{"compound": "Li3LaNb4O12", "space_group": "Im-3", "system": "Bi substituting for Nb, 1 in 8", "method": "r2SCAN+SOC", "remark": "doubtful: it includes the strain energy of another functional's geometry", "substitution energy E_sub [eV]": 5.6}
{"compound": "Ni2VPO7", "space_group": "Cm", "system": "neutral oxygen vacancy defect (Va(O)) (site 3 of 5), 33-atom supercell", "method": "AM05+U", "total spin magnetic moment of the cell [μB]": 12, "largest local spin magnetic moment μ_spin [μB]": 1.803}
{"compound": "Al3B2P5", "space_group": "R3m", "method": "DFT-r2SCAN", "theoretical largest energy gap near the Fermi level [eV]": 1.218, "theoretical energy of the lowest unoccupied state relative to the highest occupied state [eV]": 1.218}
{"compound": "Ni2Ru2Co4Si3Ge", "space_group": "Pm", "method": "DFT-PBEsol", "density of states within about 0.4 eV of the Fermi energy [states/eV per atom]": 0.867, "electron spin polarization in an energy window around EF [%]": -6.07, "largest local spin magnetic moment μ_spin [μB]": 0.367, "mixing energy relative to Ru4Co4Si3Ge and Ni4Co4Si3Ge in the Pm structure [meV per atom]": -0.479}
{"compound": "(010)-oriented Ga2AlPAs2 surface", "space_group": "Imm2", "system": "film thickness 5.9 Å", "method": "DFT-PBEsol", "ionization potential [eV]": 5.4}
{"compound": "Zr2WMoS8", "space_group": "Pm", "system": "neutral sulfur vacancy defect (Vac(S)) (site 2 of 8), 24-atom supercell", "method": "r2SCAN+D3(BJ)", "density of states within about 0.4 eV of the Fermi energy [states/eV per atom]": 0.442}
{"compound": "BaZnCl4", "space_group": "Pbcn", "method": "vdW-DF2", "theoretical energy band gap [eV]": 4.5}
{"compound": "Yb5Ag3", "space_group": "Fmmm", "system": "neutral nitrogen in an interstitial position (N(i)), 32-atom supercell", "method": "DFT (LDA)", "density of states within about 0.4 eV of the Fermi energy [states/eV per atom]": 0.523}
{"compound": "(11-20)-oriented MgBeZn2Te4 surface", "space_group": "P3m1", "system": "film thickness 4.2 Å", "method": "HISS", "remark": "doubtful: it includes the strain energy of another functional's geometry", "specific surface energy [J/m²]": 0.2}
{"compound": "SrNiSn3", "space_group": "I4mm", "system": "potassium incorporated on the strontium sublattice (K(Sr)), on 1 of 5 sublattice sites", "method": "r2SCAN+SOC", "remark": "doubtful: it includes the strain energy of another functional's geometry", "substitution energy E_sub [eV]": 1.3}
{"compound": "(010)-oriented Rh2Pd13 surface", "space_group": "P-1", "system": "film thickness 11.6 Å", "method": "DFT-HSE06", "theoretical energy band gap [eV]": 0.0}
{"compound": "MgZnIn", "space_group": "P-6m2", "method": "PET-OMat-S (machine-learned potential)", "remark": "without LO-TO splitting", "ω_max(Γ) [1/cm]": 170}
{"compound": "Ti2Co7", "system": "(001)-oriented film, around 12 angstroms thick, outermost cobalt swapped out for copper", "method": "DFT-PBEsol", "density of states within about 0.2 eV of the Fermi energy [states/eV per atom]": 1.106, "electron spin polarization in an energy window around EF [%]": -36.39, "largest local spin magnetic moment μ_spin [μB]": 1.223}
{"compound": "LaCoPoO6", "space_group": "P312", "system": "neutral helium in an interstitial position (He(i)), 27-atom supercell", "method": "DFT (LDA)", "theoretical largest energy gap near the Fermi level [eV]": 0.774, "theoretical energy of the lowest unoccupied state relative to the highest occupied state [eV]": 0.774}
{"compound": "(001)-oriented potassium uranate surface", "space_group": "I4/mmm", "system": "film thickness 19.8 Å", "method": "r2SCAN+SOC", "remark": "doubtful: it includes the strain energy of another functional's geometry", "specific surface energy [J/m²]": 0.2}
{"compound": "Hf3Pt2PdZnIn2", "system": "(010)-oriented film, ~13 Å thick ({10-10} of the parent hexagonal lattice), outermost In replaced by Al", "method": "vdW-DF-cx", "density of states within about 0.2 eV of the Fermi energy [states/eV per atom]": 0.654}
{"compound": "B6N5P", "space_group": "Pmm2", "system": "neutral P vacancy, 48-atom cell", "method": "GFN1-xTB (tight binding)", "theoretical energy of the lowest unoccupied state relative to the highest occupied state [eV]": 0.000}
{"compound": "HgAl2SnO6", "space_group": "R-3", "method": "RPA@r2SCAN", "E_f [eV per atom]": -2.2}
{"compound": "(010)-oriented Ti4Mo surface", "space_group": "P21/m", "system": "film thickness 8.7 Å", "method": "DFT-PBEsol", "density of states within about 0.2 eV of the Fermi energy [states/eV per atom]": 1.746}
{"compound": "Y3Au2Ag", "space_group": "P4/mmm", "system": "neutral silver vacancy defect (Vac(Ag)), 24-atom cell, chemical potentials of the pure elements", "method": "SevenNet-0 (machine-learned potential)", "formation energy E_f [eV]": 0.8}
{"compound": "heterogenite (HCoO2)", "space_group": "R-3m", "system": "(10-10) facet, film thickness 8.2 Å", "method": "PBEsol+U", "work function [eV]": 5.6}
{"compound": "Sr2Ag2Zn", "space_group": "C2/m", "method": "DFT-HSE06", "volume [Å³/atom]": 28}
{"compound": "zirconium silicate", "space_group": "I41/amd", "system": "molybdenum incorporated on the zirconium sublattice (Mo(Zr)), on 1 of 6 sublattice sites", "method": "CAM-B3LYP", "remark": "doubtful", "theoretical largest energy gap near the Fermi level [eV]": 2.483, "measured": "undoped ZrSiO4 (body-centred tetragonal, I41/amd): band gap 6.5 eV (approximate)"}
{"compound": "Pd4Au4Bi", "space_group": "C2/m", "method": "HISS", "density of states within about 0.4 eV of the Fermi energy [states/eV per atom]": 0.269}